{"formula": "Al4P2AsSb", "sg": "Pmm2", "case": "-2% biaxial strain in the (010) plane", "xc": "DFT (PBEsol)", "calculated E_gap [eV]": 0.24}
{"formula": "rock-salt CaO", "case": "+3% biaxial strain parallel to (001)", "xc": "WC", "calculated E_gap [eV]": 3.39, "expt.": "unstrained CaO (Fm-3m): band gap = 6.9 eV (direct, optical)"}
{"formula": "PbZrO₃", "sg": "P4mm, no. 99", "xc": "GLLB-SC", "harmonic average of the effective mass of holes over crystal directions [m₀]": 0.729}
{"formula": "Y₂Sc₂InGa₂N₇", "sg": "Imm2, no. 44", "case": "(010) in-plane biaxial strain of +2%, no out-of-plane cell relaxation", "xc": "MACE-MPA-0 (machine-learned potential)", "strain energy Es [meV atom⁻¹]": 11.94, "average in-plane stress (σxx + σyy)/2 (tensile > 0) [GPa]": 7.438}
{"formula": "Ti₄Al₂CO", "sg": "P3̄m1, no. 164", "xc": "TPSS", "DOS at EF [states/eV per atom]": 0.389}
{"formula": "CsAgCl₂", "sg": "P3̄m1, no. 164", "xc": "HSE06@PBE", "calculated E_gap [eV]": 4.12, "expt.": "CsAgCl2 (Cmcm): optical gap = 4.38 eV (powder, indirect, microcrystals grown with NaCl additive (Na/Ag = 0.5), Tauc plot)"}
{"formula": "ZrMoN₂", "sg": "R3̄m, no. 166", "xc": "DFT (PBE)", "remark": "doubtful: it includes the strain energy of another functional's geometry", "ΔEf [eV/atom]": -0.98}
{"formula": "švenekite (CaH₄As₂O₈)", "xc": "SevenNet-0 (machine-learned potential)", "ΔEf [eV/atom]": -1.49}